Simulation summary

compound; space group; case; functional; mean nearest-neighbor separation [Å]; geometric slab thickness excluding atomic radii [Å]; separation of the closest pair of atoms [Å]
D022 VNi3; -; (100) surface, t_film = 7.0 Å; DFT (PBEsol); 2.392; 5.203; 2.372
IrNiSi2; Pmm2; (110) surface, t_film = 8.9 Å; DFT (PBEsol); 2.326; 6.990; 2.280